DFT results

With r2SCAN, we obtain for Y3Ta2N5O2 (space group I4/mmm) (remark: doubtful) a direction-averaged hole mass mh (harmonic mean) of 0.880 m₀.
Calculations on orthorhombic GaCd₂CuS₄ (space group Pmn2₁, #31) with LDA yield a direction-averaged hole mass mh (harmonic mean) of 0.418 m₀.
Calculations on trigonal Zn₃Mg₃S₄Se₂ (space group P3m1, #156) (+1% [1-100] uniaxial strain) with r2SCAN yield a direction-averaged hole mass mh (harmonic mean) of 0.512 m₀, an energy relative to the unstrained structure of 0.464 meV per atom and an applied uniaxial stress (σ > 0 for tension) of 0.723 GPa.
With PBEsol, we obtain for tetragonal AlGaZnS₄ (space group I-4, #82) (under biaxial strain of -1.2% in the (001) plane) (remark: doubtful) a direction-averaged hole mass mh (harmonic mean) of 0.489 m₀.
With SOGGA11, we obtain for triclinic C₁₀H₁₂P₂O₄ (space group P-1, #2) (external pressure of 1 GPa) a direction-averaged hole mass mh (harmonic mean) of 2.296 m₀.
With LDA, we obtain for rhombohedral ordered AuAl₀.₅Ga₀.₅O₂ (space group R-3m, #166) (remark: doubtful: the gap is so narrow that the bands may be inverted) a direction-averaged hole mass mh (harmonic mean) of 0.342 m₀.
With TASK, we obtain for 1T-stannic sulfide (remark: doubtful) a direction-averaged hole mass mh (harmonic mean) of 1.670 m₀.
With WC, we obtain for monoclinic ordered Rb₁.₅K₀.₅ZnPb (space group Pm, #6) (-2.25% biaxial strain in (001), no Poisson relaxation) (remark: doubtful: the gap is so narrow that the bands may be inverted) a direction-averaged hole mass mh (harmonic mean) of 1.023 m₀.
With v2-sregTM, we obtain for In4GaScP6 (space group Pmm2) a direction-averaged hole mass mh (harmonic mean) of 0.342 m₀.
Calculations on SnGeSi4N8 (space group Pm) with r2SCAN yield a direction-averaged hole mass mh (harmonic mean) of 1.389 m₀.
Calculations on triclinic PN₂Cl₅ (space group P1, #1) (external pressure of 1.5 GPa) with r²SCAN+D4 yield a direction-averaged hole mass mh (harmonic mean) of 3.769 m₀.
With r2SCAN, we obtain for tetragonal Rb₂SBr₄ (space group I4/mmm, #139) (remark: doubtful: two programs disagree under PBEsol) a direction-averaged hole mass mh (harmonic mean) of 6.660 m₀.